Calculated properties

## wurtzite gallium(III) nitride [P6₃mc], Si_Ga–Mn_Ga, charge 0, spin 5/2, about Cs symmetry, nucleus: Ga with 4 N at 1.90 to 2.03 Å, 3.17 Å from the atom with the most spin, mean of 2 alike
DD-PBE0 on HSE06 geometries results
remark: the isotropic part lacks core polarization
isotropic ⁶⁹Ga hyperfine coupling a: 9.80 MHz
axial ⁶⁹Ga hyperfine coupling b (A∥ = a + 2b): 0.62 MHz